Computed values

InGa$_{2}$AlAs$_{4}$ in No. 8, +1.5% axial strain along [001] at fixed cross-section
functional: TASK
hole effective mass m$_{h}$* harmonically averaged over directions: 0.190 m0

Rb$_{2}$LiBiCl$_{6}$ in No. 123
functional: GGA-PBE
incompressibility: 19 GPa